PbCdSn2Sb4 (I-4) / PET-OMat-S (machine-learned potential) / min. optical phonon freq. at Γ (imag. as negative) 19.71 cm⁻¹